Computed values

the gas-phase ion-pair formation e⁻ + BCl(NEt2) → BCl⁻ + NEt2⁺ (rearranged) + e⁻ was studied in r2SCAN-D4//ωB97X-D3(BJ) (remark: not checked against measurements), where its thermochemical threshold at 0 K equals 8.88 eV.
Within ωB97M-V//ωB97X-D3(BJ), gaseous FeCp(CO) (name: carbonyl(cyclopentadienyl)iron) is found to have a Fe 3d contribution to the orbital from which the electron is removed in vertical ionisation of 78 %, a C 2p contribution to the orbital from which the electron is removed in vertical ionisation of 15 %, an O 2p contribution to the orbital from which the electron is removed in vertical ionisation of 6 % and a r.m.s. radius of the orbital that loses an electron on vertical ionisation of 1.3 Å.
Within PBEsol on HSE06 geometries, a Ta<sub>Hf</sub> center in monoclinic hafnium oxide (charge 0, spin 1/2, about C1 symmetry, nucleus: O with 1 Ta at 2.15 Å and 3 Hf at 2.15 to 2.24 Å, 2.15 Å from the atom with the most spin) (remark: the sign means little, as η is near 1) is found to have an eQV_zz/h at the ¹⁷O nucleus of 1.03 MHz.
Within HSE06 hybrid DFT, a Si dangling bond backed by two C and one N near the nitrided SiO<sub>2</sub>/4H-SiC(11-20) interface (0.6 Å into the 4H-SiC from interface 1, total charge 0, reaction: Si-H + NH3 → Si-NH2 + H2) (remark: one path at one site in one model; a lower spin state wasn't relaxed; not checked against measurements) is found to have a TS energy vs. isolated neutral passivated site + NH<sub>3</sub>(g) of 4.70 eV.